DFT results

| Crystal | Space group | Case | Theory | Remark | Result |
|---|---|---|---|---|---|
| bare RuAl(110) | - | surface Al atom (bonded to 6 Ru and 3 Al, and to Cl of the adsorbate; level with the adsorbate-free surface's top heavy atom) beside reacted HfCl4 (split into Cl3Hf (on Al and Ru) and Cl (on Al and Ru)), coverage 1.00 per nm² | r2SCAN ΔSCF on r2SCAN+rVV10 geometries | its lab check passed, but had no case like this; its calibration, in a metal, may not carry over; other products may be lower | E_B(Al 2p3/2) (E_F = 0, calibrated to one experimental line) 72.42 eV |
| Co native oxide surface model: wurtzite CoO(0001), 5.7 OH/nm², all bridging | - | reaction [C6H6N]* + Hf(NMe2)4 → NMe2* + [C6H6N]Hf(NMe2)3 (Hf(NMe2)4 = tetrakis(dimethylamido)hafnium) at a full inhibitor layer of aniline (bound by aniline + OH* → C6H6N* + H2O; 3.6 per nm²), less one molecule per cell,, cell footprint 1.40 nm² | optB88-vdW//r2SCAN+rVV10 | not checked against measurements; a higher saddle may lie on the way; from a constrained structure, not a true saddle; the products lie above the transition state; the top may be a constrained point on the way into the layer; this method nearly closes the oxide's gap | energy of the transition state with respect to the separated reactants -0.61 eV |
| H_i in a-In-Ga-Zn-O (In:Ga:Zn = 4:1:1) | - | 174-atom supercell, sample 5 | r2SCAN + transition-state theory | a learned potential made the glass; the activation energy is too high, to judge by measurements | effective activation energy of defect diffusion, charge state +1, 100 to 400 °C 1.32 eV; log10 of the Arrhenius prefactor of the diffusivity in cm²/s for charge +1 between 100 and 400 °C -2.1 |
| AlF2I adsorbed on Al/Ni-terminated NiAl(110) | - | - | RPBE//rev-vdW-DF2 | the same calculation in rev-vdW-DF2 missed its lab check on binding energies; a bond is so stretched that an adsorbate may be little more than its pieces | ΔG of adsorption at 200 °C and a pressure of 10 Pa, harmonic adsorbate model 0.22 eV; ΔG of adsorption at 300 °C and a pressure of 10 Pa, harmonic adsorbate model 0.48 eV; ΔG of adsorption at 400 °C and a pressure of 10 Pa, harmonic adsorbate model 0.74 eV |
| V_O–H complex near the a-Al2O3/bixbyite In2O3(001) interface | - | 0.0 Å from interface 1, on the bixbyite In2O3 side | r2SCAN | one site in one model; the passivant doesn't stay bonded at the defect; a nearby site is lower; a lower state of another sort isn't counted; not checked against measurements | binding energy (positive if bound) relative to interstitial H 7.3 Å into the bixbyite In2O3 (Fermi level at the VBM of bixbyite In2O3) -0.24 eV; binding energy (positive if bound) relative to interstitial H 7.3 Å into the bixbyite In2O3 (Fermi level at mid-gap of bixbyite In2O3) -0.24 eV |
| anatase TiO2 supercell of 24 formula units with 2 Ti replaced by Al and 1 O vacancy | - | most stable of the configurations tested, unstressed P2/m structure | r2SCAN+rVV10 | not checked against measurements | effective CN of Al atoms 4.9; maximum deviation of aluminum from its ideal crystallographic position 0.34 angstrom; maximum deviation of oxygen from its ideal crystallographic position 1.22 angstrom |
| isolated neutral Ar–Hf diatomic system | - | lowest-energy state found, separate α and β spatial orbitals | scalar-relativistic r2SCAN | - | number of spin-up minus spin-down electrons with the atoms 0.7 Å apart 0.00; number of spin-up minus spin-down electrons with the atoms 0.8 Å apart 0.00; number of spin-up minus spin-down electrons with the atoms 0.9 Å apart 0.00; number of spin-up minus spin-down electrons with the atoms 1 Å apart 2; number of spin-up minus spin-down electrons with the atoms 1.6 Å apart 2; number of spin-up minus spin-down electrons with the atoms 1.8 Å apart 2 |
| vacant Al site on the (101) surface of tetragonal D0_22 Al3Hf with Al termination | - | lowest-energy termination, no surface reconstruction | r2SCAN | not checked against measurements | effective formation energy, measured from the perfectly stoichiometric bulk crystal at 300 °C 0.17 eV |
| *SiCl3N(CH3)2 → *SiCl2N(CH3)2 + *Cl on the Co/Si-terminated CoSi(100) facet | - | - | RPBE//rev-vdW-DF2 | not checked against measurements; an adsorbed state has a lower form, perhaps behind a barrier | reaction energy for separately adsorbed reactants and products -1.09 eV |
| amorphous hydrogenated silicon nitride (SiN:H) with 20 atomic percent hydrogen (simulation cell Si44N62H26) | - | reaction Si-H + HF → Si-F + H2 of one molecule with one Si-H bond, one typical 1.47 Å bond, first coordination shell of the target Si: 1 × H at 1.47 Å and 3 × N at 1.74, 1.75, 1.77 Å, leaving H 1-fold coordinated by Si | PBE0-D3(BJ) on r2SCAN+rVV10 geometries | barely checked against measurements; the glass is a bond-switching model; probably about 0.2 eV too low, to judge by coupled cluster on molecules | transition-state energy relative to the gas-phase molecule and pristine glass 1.37 eV; E_act with respect to the molecule's most favorable state next to the bond 2.05 eV |
| amorphous In-Ga mixed oxide with a molar In-to-Ga ratio of 1:1 | - | Ga atom (bonded to 4 O at 1.83 to 1.87 Å) (the higher in coupling of 2 such), non-defective cell, melt-quench realization 3 | r2SCAN | such values missed their lab check; a learned potential made the glass | ⁷¹Ga quadrupole coupling C_Q (eQV_zz/h) 9.7 MHz; EFG asymmetry parameter η 0.50 |
| clean Si0.75Ge0.25(001)-(2×1) surface | - | reaction SiH3CH3(g) → SiH2CH3* + H* (dissociative adsorption) at the two atoms of one dimer (bare Si and bare Si), cell cross-section 2.41 nm² parallel to the surface | r2SCAN+rVV10 | this method missed its lab check on barriers; one random arrangement of the alloy | energy barrier measured from the adsorbed state 0.42 eV; E_TS − E(separated reactants) -0.28 eV; reverse barrier 2.02 eV; effective energy barrier (largest climb from any state to any later state on the path) 0.42 eV |
| lead(II) zirconate | Pbam, #55 | substitutional gold impurity at the zirconium site (Au_Zr), Δμ_i = 0 for all elements, relative to the elemental phases | rev-vdW-DF2 with HSE06 band edges | not checked against measurements | defect formation energy with E_F halfway between the VBM and CBM 9.59 eV; stable charge state q at midgap E_F -3 e |
| diamond cubic Si | Fd-3m | O on Si's site, in its lowest form at each charge | r2SCAN | - | trace of the relaxation volume tensor for q = -1, E_F at the VBM -11.2 Å3; relaxation volume for q = -1, E_F at the CBM -8.4 Å3; lower bound over defect orientations of the formation energy change per unit tensile biaxial strain in the (001) plane, charge -1, Fermi level at VBM 16 meV/%; largest (most positive) strain derivative of the formation energy among defect orientations, (001) biaxial tension, charge state -1, Fermi level at the valence band maximum 226 meV/%; strain derivative of the defect formation energy for uniaxial stress along [110] (tensile strain positive), charge state -1, E_F at the VBM, minimum over defect orientations 8 meV/%; formation energy change per unit tensile strain under [110] uniaxial stress, highest value over orientations, q = -1, E_F at the valence band maximum 164 meV/% |
| H2O* + O* → 2 OH* on the Si-terminated NiSi2(111) surface | - | - | optB88-vdW//rev-vdW-DF2 | not checked against measurements | reaction energy for separately adsorbed reactants and products -1.94 eV |
| moly disilicide | I4/mmm, #139 | C11b phase, under uniaxial tensile stress along [101] | r2SCAN | - | transverse strain along [010] at 1% tensile strain -0.2 %; transverse strain along [010] at 2.5% tensile strain -0.5 %; transverse strain along [010] at 5% tensile strain -0.9 %; transverse strain along [010] at 7.5% tensile strain -1.2 %; transverse strain along [010] at 10% tensile strain -1.6 % |
| aluminium nitride | P63mc, #186 | B substituting for Al at the I1 intrinsic stacking fault on (0001), charge state 0 | HSE06 on r2SCAN geometries | not checked against measurements | segregation energy at the site closest to the fault plane (negative = bound) 0.071 eV; E_seg at the most stable site near the fault, negative for binding -0.003 eV |
| amorphous In-Ga-Zn oxide (In:Ga:Zn = 1:1:2) | - | O atom (neighbours Zn at 1.88 Å (which has 3 O), In at 2.12 Å (5 O), In at 2.19 Å (5 O); 2.44 Å from the defect) at an O vacancy (charge +2; the missing O was bonded to 1 In and 3 Zn; nearest metals In at 2.1 Å, Zn at 2.3 Å, Zn at 2.5 Å, Zn at 2.8 Å and Ga at 3.4 Å) | LAK on r2SCAN geometries | such values missed their lab check; a learned potential made the glass | electric quadrupole coupling constant C_Q of the O-17 nucleus 6.03 MHz; EFG asymmetry parameter η 0.41 |
| the gas-phase reaction Cu(OtBu) → Cu(OH) + Me2C=CH2 | - | - | transition-state theory on CCSD(T)//PBE0-D3(BJ) | not checked against measurements | log10[k∞(200 °C)/s⁻¹] -12.4; log10[k∞(300 °C)/s⁻¹] -7.9; log10[k∞(400 °C)/s⁻¹] -4.7 |
| gas-phase reaction BiH2(NiPr2) → BiH + HNiPr2 | - | - | PBE0-D3(BJ) | not checked against measurements; the products need a change of spin | ΔH‡_298K for a single step 121.9 kJ mol⁻¹; activation entropy ΔS‡ at T = 298 K and p = 1 bar for a single step -4 J/(mol K) |
| water attack facilitated by H3PO4(aq) on the SiN_x model cluster Si(NH2)3-NH2 with rupture of the Si–N bond | - | 3 added explicit waters, c(etchant) = 1 mol/L, along the associative path | ωB97M-V/C-PCM//B3LYP-D4 | this method missed its lab check; in ωB97M-V/SMD it lies below a neighboring minimum, so is no barrier from that side | G_rel of the 3rd TS (2 H transfers, T = 25 °C, separated reactants as reference) -2.6 kJ mol⁻¹ |
| hydroxylated m-HfO2(-111) slab with 2.3 singly coordinated and 2.3 bridge-bonded OH groups per nm² of surface | - | C atom (in C6H18N3Zr; bonded to 3 H and N; one of 6 alike) of reacted Zr(NMe2)4 (split into C6H18N3Zr (on Hf and O) and C2H7N (with H from the slab, with no bond to the surface)), coverage = 0.76/nm2 | PBEsol ΔSCF on r2SCAN+rVV10 geometries | not checked against measurements; other products may be lower | C 1s binding energy shift with respect to C bound to 3 H and one N in gas-phase TDMAZr -0.10 eV |
| elementary step cyclo[C(CH(CH3)2)CH(O)CHC(CH3)CHCH]* -> cyclo[C(CH(CH3)2)CH(O)CHC(CH2)CHCH]* + H* on the Ru(0001) surface | - | - | RPBE//rev-vdW-DF2 | not checked against measurements | reaction energy for separately adsorbed reactants and products -0.54 eV |
| SiO2 (amorphous, Si-CH3 surface density 4.1/nm²) | - | HfCl4 adsorbed, cell footprint 1.45 nm² | r2SCAN+rVV10 | one patch of a glass that a learned potential made; the slab may have a lower form | change in the surface-normal dipole moment per cell on adsorption, positive if its positive end is on the vacuum side -0.88 e Å; shift in the adsorption energy due to zero-point vibrations 0.01 eV; ΔS_ads^harm at 250 °C, 1 bar -170 J/(mol K) |
| N(CH3)2 overlayer on θ-CuAl2(001) with Al termination | - | 1.46 nm² of surface per periodic cell | RPBE//rev-vdW-DF2 | not checked against measurements | E_f/adsorbate (mean) at 0.7 per nm², gas references CH4, NH3 and H2 1.88 eV; E_f/adsorbate (mean) at 1.4 per nm², gas references CH4, NH3 and H2 1.88 eV; E_f/adsorbate (mean) at 2.1 per nm², gas references CH4, NH3 and H2 1.94 eV; E_f/adsorbate (mean) at 2.7 per nm², gas references CH4, NH3 and H2 1.97 eV; E_f/adsorbate (mean) at 3.4 per nm², gas references CH4, NH3 and H2 2.02 eV; E_f/adsorbate (mean) at 4.1 per nm², gas references CH4, NH3 and H2 2.09 eV |
| tBuCOOH adsorbed on amorphous Al2O3 with 7.2 OH per nm² | - | coverage 0.90 per nm², intact | r2SCAN+rVV10 | not checked against measurements; one small patch, and a learned potential made the glass; the surface is metastable, as it has a lower form | energy of adsorption, negative when adsorption is favorable -1.56 eV |
| organosilicate glass (SiCOH) with one methyl group to three Si (modelled as Si30C10O55H30) | - | reaction Si-CH3 + H2 → Si-H + CH4 of one molecule with one Si-CH3 bond, at one 1.83 Å bond picked for a low product, with the attacked Si bonded to 3 O and 1 C, and the leaving C to 3 H and 1 Si at angles of 110°, 111° and 112° to the bond | r2SCAN on r2SCAN+rVV10 geometries | not checked against measurements; the glass is a bond-switching model | ΔE(free molecule + empty glass → pre-reaction complex) 0.31 eV |
| unsupported (100) nanosheet comprising 6 cationic layers of m-Hf0.5Zr0.5O2 (P21/c) | - | Hf and Zr ordered on alternate planes, each surface having 1 × (2 N in place of 3 O) per 27 Å² | r2SCAN+rVV10 | not checked against measurements | d_1,2 (cation layers numbered from the surface, mean of both surfaces) 2.061 angstrom; d_2,3 (cation layers numbered from the surface, mean of both surfaces) 2.796 angstrom; d_3,4 (cation layers numbered from the surface, mean of both surfaces) 2.244 angstrom |
| the gas-phase reaction P(NEtMe)3 → PH(NEtMe)2 + MeN=CHMe | - | - | CCSD(T)//PBE0-D3(BJ) | not checked against measurements | enthalpy of reaction at 298 K 91.6 kJ mol⁻¹ |
| the reaction cyclo[CH(SiH2)CHCHCHCH]* → (Cp)* + SiH2* on Si-terminated ZrSi2(021) (axes c < a < b) | - | - | RPBE//rev-vdW-DF2 | not checked against measurements | reaction energy for separately adsorbed reactants and products -0.28 eV |
| gaseous CBr3I | - | name: tribromoiodomethane | ωB97X-D3(BJ) | - | distance between the central C atom and a coordinating Br atom 1.920 angstrom; internuclear separation R(C–I) 2.121 angstrom; ∠Br–C–Br 109 deg; Br-C-I bond angle 110 deg |
| bixbyite diindium trioxide | Ia-3, #206 | interstitial fluorine (F_i), Δμ_i = 0 for all elements, relative to the elemental phases | rev-vdW-DF2 with HSE06 band edges | a lower state may be missing; not checked against measurements | defect formation energy with E_F halfway between the VBM and CBM -0.44 eV; stable charge state q at midgap E_F -1 e |